DFT results

When B2NP in P3m1, trigonal (uniaxial strain ε = +1% along [0001]) is calculated with PBEsol, the volume is 9 Å³ per atom.